monoclinic Ba$_2$Ir$_3$O$_{10}$ (space group C2/m, monoclinic) was studied in r2SCAN meta-GGA (remark: has imaginary modes), where its most negative phonon frequency equals -68 cm^-1.
monoclinic CaPdGeO$_5$ (space group C2/c, monoclinic) was studied in r2SCAN meta-GGA (remark: has imaginary modes), where its most negative phonon frequency equals -17 cm^-1, its maximum phonon frequency equals 795 cm^-1 and its highest long-wavelength LO phonon frequency ω$_{LO}$ equals 789 cm^-1.
Within r2SCAN+rVV10, trigonal RbCaScBr$_6$ (space group P$\bar{3}$1c, trigonal) (remark: has imaginary modes) is found to have a most negative phonon frequency of -11 cm^-1 and a maximum phonon frequency of 293 cm^-1.
tetragonal BiMnO$_4$ (space group I4$_1$/amd, tetragonal) was studied in r2SCAN+U (remark: has imaginary modes), where its most negative phonon frequency equals -25 cm^-1.